DFT results

crystal, symmetry, case, theory, remark, work function [eV], expt.
(110)-oriented MgScRhPd surface, "F4̄3m, #216", 8.9 Å thick film, HSE06 hybrid DFT, -, 4.01, -
(112̄0)-oriented IrCo₂Ni surface, "P6̄m2, #187", 6.5 Å thick film, r²SCAN+rVV10, -, 4.58, -
RhBi2, P-1, "(110) surface, 9.7 Å film", MVS, -, 4.19, -
Bi (elemental bismuth), "P6₃/mmc, #194", "(101̄1) face, 7.7 Å thick film", PBEsol+D3(BJ), -, 4.01, "Bi (R-3m): work function = 4.22 eV (relatively uncertain value, photoemission)"
(101)-oriented ScTa₂Ga₄ surface, "I4/mmm, #139", 12.6 Å thick film, DFT (PBEsol), -, 4.58, -
(010)-oriented Ag₃SeF₂ surface, "Immm, #71", 5.2 Å thick film, DFT-LDA, doubtful, 5.54, -
Au₅Zn₂Ga₂, -, "(001)-oriented film, ~10 Å thick, indexed on the ordered crystal's axes, outermost Au replaced by Pt", DFT (PBEsol), -, 4.38, -
AuSn3Sb, P21/c, "(001) surface, 12.0 Å film", HISS, -, 4.19, -
AlB₂ (aluminium diboride), -, "(101̄1)-oriented film, thickness ≈ 10 Å, Ti substituted for the outermost Al", HSE06 hybrid DFT, -, 4.33, -
(101̄0)-oriented CoNiAs surface, "P6̄2m, #189", 5.2 Å thick film, HSE06 hybrid DFT, -, 4.72, -
MgTi5, P-6m2, "(11-20) surface, 5.8 Å film", HISS, -, 3.46, -
(001)-oriented Pd₃AsSe surface, "C2/m, #12", 19.2 Å thick film, HSE06 hybrid DFT, -, 4.92, -
(101̄0)-oriented YPdZn surface, "P6̄2m, #189", 12.5 Å thick film, HSE06 hybrid DFT, -, 3.17, -
(112̄0)-oriented Co₃Al₄ surface, "R3m, #160", 6.8 Å thick film, r2SCAN meta-GGA, doubtful, 4.27, -
(100)-oriented Co₂Pt₂Ni₅ surface, "C2/m, #12", 10.2 Å thick film, r²SCAN+rVV10, -, 4.54, -
PtB (platinum monoboride), -, "(100)-oriented film, thickness ≈ 8 Å, Ni substituted for the outermost Pt", HSE06 hybrid DFT, -, 4.87, -
(010)-oriented TiPt₂ surface, "Immm, #71", 7.5 Å thick film, HSE06 hybrid DFT, -, 4.57, -
(100)-oriented Nb₃Rh₇ surface, "C2/m, #12", 13.7 Å thick film, r2SCAN meta-GGA, -, 4.00, -
(110)-oriented PdAu₂Sn₂Sb₂ surface, "C2/m, #12", 11.9 Å thick film, DFT (PBEsol), -, 4.46, -
(100)-oriented V₃Ru₅ surface, "Pbam, #55", 5.2 Å thick film, HSE06 hybrid DFT, -, 4.37, -
(100)-oriented CaNiAgGe surface, "P4/nmm, #129", 9.8 Å thick film, MS1, -, 3.28, -
(100)-oriented La₃Ir surface, "Pnma, #62", 11.0 Å thick film, HSE06 hybrid DFT, -, 2.86, -
(100)-oriented Ta₄Mo surface, "I4/m, #87", 18.2 Å thick film, DFT (PBEsol), -, 4.08, -
Pt2Se3Te, P21/m, "sheet, 2 layers", MS-B86bl, -, 4.65, -